Simulation summary

According to DFT-r2SCAN, Mg$_{2}$InIrO$_{6}$ in R3 has a size of the Ir NMR quadrupolar coupling C$_{Q}$ of 518 MHz and a max. NQR freq. (Ir) of 260 MHz.
According to DFT-r2SCAN, Au$_{6}$Sn$_{12}$Ge in R-3 has a size of the Ge NMR quadrupolar coupling C$_{Q}$ of 2.10 MHz and a max. NQR freq. (Ge) of 0.349 MHz.
At the DFT-r2SCAN level, La$_{2}$Pt$_{3}$AuAl$_{4}$ in P-4m2 shows a size of the Au NMR quadrupolar coupling C$_{Q}$ of 25.6 MHz and a max. NQR freq. (Au) of 12.8 MHz.
According to DFT-r2SCAN, Pd2Au in I4/mmm has a size of the Au NMR quadrupolar coupling C$_{Q}$ of 11.3 MHz and a max. NQR freq. (Au) of 5.67 MHz.
At the DFT-r2SCAN level, RbOs2O6 in Fd-3m shows a size of the Os NMR quadrupolar coupling C$_{Q}$ of 177 MHz and a max. NQR freq. (Os) of 89.7 MHz.
According to DFT-r2SCAN, CaIrP in I41md has a size of the Ir NMR quadrupolar coupling C$_{Q}$ of 476 MHz and a max. NQR freq. (Ir) of 270 MHz.
According to DFT-r2SCAN, Sr$_{5}$Pd$_{2}$Ge in I4/mcm has a size of the Ge NMR quadrupolar coupling C$_{Q}$ of 7.20 MHz and a max. NQR freq. (Ge) of 1.20 MHz.
According to DFT-r2SCAN, CsHgF4 in C2/c has a size of the Hg NMR quadrupolar coupling C$_{Q}$ of 145 MHz and a max. NQR freq. (Hg) of 79.1 MHz.
According to DFT-r2SCAN, La2Pt4AuSi3 in P-4m2 has a size of the Au NMR quadrupolar coupling C$_{Q}$ of 179 MHz and a max. NQR freq. (Au) of 89.7 MHz.
At the DFT-r2SCAN level, Bi$_{2}$IrO$_{6}$ in P4$_{2}$/mnm shows a size of the Ir NMR quadrupolar coupling C$_{Q}$ of 344 MHz and a max. NQR freq. (Ir) of 172 MHz.
According to r2SCAN+rVV10, CuAu$_{2}$InTe$_{4}$ in I-42m has a size of the Au NMR quadrupolar coupling C$_{Q}$ of 58.6 MHz and a max. NQR freq. (Au) of 29.3 MHz.
According to DFT-r2SCAN, MnIrZn$_{2}$ in I4/mmm has a size of the Ir NMR quadrupolar coupling C$_{Q}$ of 52.3 MHz and a max. NQR freq. (Ir) of 26.1 MHz.
At the DFT-r2SCAN level, Ca$_{2}$IrN$_{2}$ in I4/mmm shows a size of the Ir NMR quadrupolar coupling C$_{Q}$ of 1363 MHz and a max. NQR freq. (Ir) of 682 MHz.
At the DFT-r2SCAN level, Ba$_{6}$RuAg in P-31c shows a size of the Ru NMR quadrupolar coupling C$_{Q}$ of 1.44 MHz, a max. NQR freq. (Ru) of 0.431 MHz, an electric field gradient V$_{zz}$ at Ag of -0.10 ×10²¹ V/m² and an EFG asymmetry parameter η at the Ag site of 0.00.
According to DFT-r2SCAN, CoNi$_{2}$Pd$_{6}$ in Fmmm has a size of the Ni NMR quadrupolar coupling C$_{Q}$ of 26.2 MHz and a max. NQR freq. (Ni) of 13.1 MHz.
According to r2SCAN+rVV10, Cs2Hg2I6Th in C2/m has a size of the Hg NMR quadrupolar coupling C$_{Q}$ of 67.7 MHz and a max. NQR freq. (Hg) of 34.1 MHz.
According to r2SCAN+rVV10, LaAuTe$_{2}$ in Pbcm has a size of the Au NMR quadrupolar coupling C$_{Q}$ of 497 MHz and a max. NQR freq. (Au) of 254 MHz.
At the DFT-r2SCAN level, Ca$_{2}$Ir$_{2}$Sn$_{3}$ in C2/m shows a size of the Ir NMR quadrupolar coupling C$_{Q}$ of 145 MHz and a max. NQR freq. (Ir) of 72.7 MHz.
According to DFT-r2SCAN, BaHg$_{2}$F$_{6}$ in P-31m has a size of the Hg NMR quadrupolar coupling C$_{Q}$ of 73.0 MHz and a max. NQR freq. (Hg) of 36.5 MHz.
At the r2SCAN+rVV10 level, Y$_{4}$SbAs$_{2}$ in Cmcm shows a size of the As NMR quadrupolar coupling C$_{Q}$ of 15.5 MHz and a max. NQR freq. (As) of 7.94 MHz.
At the DFT-r2SCAN level, La$_{2}$NiAuZn in P2$_{1}$/m shows a size of the Au NMR quadrupolar coupling C$_{Q}$ of 287 MHz and a max. NQR freq. (Au) of 147 MHz.
At the DFT-r2SCAN level, ZrIrPdGa in I-4m2 shows a size of the Ir NMR quadrupolar coupling C$_{Q}$ of 250 MHz, a max. NQR freq. (Ir) of 125 MHz, an electric field gradient V$_{zz}$ at Pd of -0.73 ×10²¹ V/m², a size of the Pd NMR quadrupolar coupling C$_{Q}$ of 11.6 MHz and a max. NQR freq. (Pd) of 3.48 MHz.
At the DFT-r2SCAN level, LaMgPtAu in R3m shows a size of the Au NMR quadrupolar coupling C$_{Q}$ of 242 MHz and a max. NQR freq. (Au) of 121 MHz.
According to DFT-r2SCAN, La4Zn2S in C2/m has a size of the S NMR quadrupolar coupling C$_{Q}$ of 1.01 MHz and a max. NQR freq. (S) of 0.514 MHz.